{"formula": "Ca3InP3", "sg": "Pnma", "case": "(100) surface", "xc": "r2SCAN", "ionization energy [eV]": 3.6}
{"formula": "trigonal GaSnS3", "sg": "P-31m, #162", "case": "(0001) face", "xc": "r2SCAN+rVV10", "ionization energy [eV]": 5.7}
{"formula": "tetragonal Cs2CaH4", "sg": "I4/mmm, #139", "case": "(001) face", "xc": "r2SCAN+rVV10", "ionization energy [eV]": 3.7}
{"formula": "orthorhombic SrPrCuSe3", "sg": "Pnma, #62", "case": "(101) face", "xc": "r2SCAN", "remark": "4f levels left out", "ionization energy [eV]": 4.9}
{"formula": "wurtzite-derived Zn2SbN3", "sg": "Cmc21", "case": "(100) surface", "xc": "r2SCAN", "ionization energy [eV]": 5.8}
{"formula": "monoclinic digallium pentatelluride", "sg": "C2/m, #12", "case": "(20-1) face", "xc": "r2SCAN+rVV10", "ionization energy [eV]": 5.1}
{"formula": "monoclinic calcium peroxide", "sg": "C2/c, #15", "case": "(10-1) face", "xc": "r2SCAN", "ionization energy [eV]": 5.2}
{"formula": "tetragonal Ca2TiO4", "sg": "I4/mmm, #139", "case": "(110) face", "xc": "r2SCAN+rVV10", "ionization energy [eV]": 6.1}
{"formula": "orthorhombic cobalt antimony sulfide", "sg": "Pbca, #61", "case": "(001) face, ISPIN = 1", "xc": "r2SCAN+rVV10", "ionization energy [eV]": 5.3}
{"formula": "triclinic antimony thiophosphate", "sg": "P-1, #2", "case": "(011) face", "xc": "r2SCAN+rVV10", "ionization energy [eV]": 6.3}
{"formula": "monoclinic uranyl divanadate", "sg": "P2_1/c, #14", "case": "(100) face", "xc": "r2SCAN", "ionization energy [eV]": 8.6}
{"formula": "calcium titanate-type magnesium aluminate", "case": "(130) face", "xc": "r2SCAN", "ionization energy [eV]": 5.8}
{"formula": "LiZnN", "sg": "F-43m", "case": "(110) surface", "xc": "r2SCAN", "ionization energy [eV]": 3.6}
{"formula": "monoclinic Ag2InGaO4", "sg": "P2/m, #10", "case": "(11-1) face", "xc": "r2SCAN", "ionization energy [eV]": 5.4}
{"formula": "LuGaO3", "sg": "P63cm", "case": "(11-20) surface", "xc": "r2SCAN", "ionization energy [eV]": 6.2}
{"formula": "phoenicochroite (basic lead chromate)", "case": "(110) face, ISPIN = 1", "xc": "r2SCAN", "ionization energy [eV]": 5.8}